Simulation summary

Calculations on the potassium vanadium selenide KV6Se8 [No. 1] with r2SCAN+rVV10 yield a magnetic moment of 0.0 μB per atom.

Calculations on Cr2Si5O12 [No. 1] with r2SCAN+U yield a density of 2.75 g/cm³.

Calculations on the magnesium vanadium selenide MgV2Se3 [No. 193] (gap: HSE06, wavelength: 589, thickness: 500) with r2SCAN+rVV10 with independent particles and HSE06's gap, at 589 nm yield a refractive index at 589 nm, if that lies below the direct gap of 2.77 and a birefringence at 589 nm, if that lies below the direct gap of 0.127.

With r2SCAN+U+rVV10, we obtain for the nickel molybdenum chloride Ni2Mo3Cl14 [No. 2] a volume of 25 Å³ per atom.

Calculations on intermetallic ScNiZn3Bi4 [No. 11] with r2SCAN+rVV10 yield a formation energy of -0.2 eV per atom.

With r2SCAN+DMFT at 600 K, paramagnetic, we obtain for the chromium titanium nitride CrTi3N4 [No. 221] (double counting: following, bands: r2scan, kelvin: 600) a paramagnet's gap by DMFT of 0.0 eV, a paramagnet's largest lasting local moment along one axis by DMFT of 1.60 μB and a largest instantaneous local moment along one axis by DMFT of 2.16 μB.

Calculations on Hf2VN4 [P-1] with r²SCAN (remark: the magnetic order is undecided) yield a magnetic moment of 0.0 μB per atom.

Calculations on the iridium silicide Ir3Si2 [No. 164] with r²SCAN yield a formation energy of -0.7 eV per atom.

With r2SCAN+U, we obtain for the manganese iron indium oxide MnFe3In4O12 [No. 59] a bulk modulus of 186 GPa.

Calculations on the iridium tantalum oxide IrTaO5 [No. 129] with r2SCAN+rVV10 yield a density of 8.30 g/cm³, an energy above competing phases of 247 meV/atom, a cohesive energy of 6.06 eV/atom and a states at Fermi level of 0.32 per eV per atom.

Calculations on K4Si2(OH)F11 [P212121] with HSE yield a theoretical band gap of 8.2 eV.

With r²SCAN, we obtain for the titanium tantalum carbide Ti2TaC [No. 11] (nonmagnetic calculation) a theoretical band gap of 0.0 eV.

With a device simulation on DFT inputs, we obtain for the mercury zinc sulfide HgZnS2 [No. 33] (light: 638, lifetime: 1, gap: HSE06, bands: semilocal, electron mobility: 549, hole mobility: 25) (remark: with an input set by hand) a mobility of electrons in the cell of 549.0 cm²/(V s) and a mobility of holes in the cell of 25.0 cm²/(V s).

With HSE, we obtain for CaB2O4 [No. 173] a theoretical band gap of 7.8 eV.

With r2SCAN+D4, we obtain for GeSb2Po2Te2 [No. 166] a shear modulus of 23 GPa and a Young's modulus of 55 GPa.

Calculations on KGa3Te8Cl12 [R32] with r2SCAN+rVV10 yield a shear modulus of 3 GPa and a Young's modulus of 10 GPa.

Calculations on the (130) facet of technetium manganese boride Tc2MnB [No. 63] with r²SCAN yield a surface energy of 2.8 J/m².

Calculations on K2ReCl2F4 [P21] with r²SCAN yield a density of 3.39 g/cm³, an energy above competing phases of 35 meV/atom and a cohesive energy of 4.05 eV/atom.

With r²SCAN, we obtain for the β-quartz-type AlPO4(11-22) surface a surface energy of 1.4 J/m².

Calculations on Sr5C2Te [Imm2] with r²SCAN yield a largest atomic moment of 0.14 μB, a magnetisation of 0.00 T and a size of the spin polarisation at Fermi level of 0.00 %.

With r²SCAN, we obtain for the sodium iridium oxide Na4IrO4 [No. 87] a bulk modulus of 53 GPa.

With HSE, we obtain for BeAl2As2Te [No. 156] a theoretical band gap of 2.1 eV.

Calculations on the Hf2Nb2Mn6GaAl(01-13) surface [No. 156] with r²SCAN yield a surface energy of 2.2 J/m².

Calculations on RhSiSe [P21/c] (no spin) with r2SCAN+rVV10 yield a volume of 17 Å³ per atom.